Ca2WInO6 (space group Fm-3m), at 4 GPa by PBEsol => mean atomic volume 13 Å3/atom
HfZr3Si2Ge2 (space group Pm) by r2SCAN => DOS near EF (about ±0.2 eV) 0.238 states/eV per atom
PtSn2Te6 (space group P-3m1) by rev-vdW-DF2 => bulk modulus B0 52 GPa
BiNi4Ag4 (space group I4/mmm) by PBEsol => mean atomic volume 15 Å3/atom
NiCd2O3 (space group P-3m1) by LDA (remark: doubtful: it includes the strain energy of another functional's geometry) => formation enthalpy -1.0 eV/atom
Sr5Bi2OTe (space group P4/mmm), at 3 GPa by r2SCAN => reciprocal of the direction-averaged inverse hole effective mass 0.207 m0
VTiTa2O8 (space group Cmmm) by HISS (remark: doubtful) => theoretical bandgap energy 1.7 eV
LaO2 (space group Fm-3m) by HSE06 => formation enthalpy -2.4 eV/atom
SnCdP2 chalcopyrite, +2% (100) biaxial strain, out-of-plane dimension fixed by HSE06 => theoretical smallest direct gap 1.018 eV, reciprocal of the direction-averaged inverse hole effective mass 0.166 m0, energy relative to the unstrained structure 8.234 meV atom⁻¹, direction-averaged in-plane stress σip (positive for tension) 2.667 GPa; vs measured: unstrained SnCdP2 (chalcopyrite, I-42d): band gap 1.17 eV
AuPtRh2Mg4 (space group R-3m), biaxial ε∥ = +0.5%, (0001) plane by MS0 => DOS near EF (about ±0.2 eV) 0.148 states/eV per atom
V2ZrHfN4 (space group R3m) by r2SCAN => theoretical bandgap energy 0.0 eV
AmOBr, nanosheet by r2SCAN (remark: doubtful) => lowest q = 0 optical phonon frequency ν_opt (minus sign if imaginary) 63.51 1/cm
C16Co3CrNO14 (space group P21/m) by HSE06 => theoretical bandgap energy 2.8 eV
SnGaCuSe4 (space group I-4) by MACE-MPA-0 (machine-learned potential) => formation enthalpy -0.4 eV/atom
C14H14Cl2N2OZn (space group P-1) by r2SCAN (remark: doubtful) => CBM effective mass 5.27 m0
BaSrPCl (space group R3m) by PET-MAD-S 1.6 (machine-learned potential) (remark: without LO-TO splitting) => top zone-centre optical mode 236 1/cm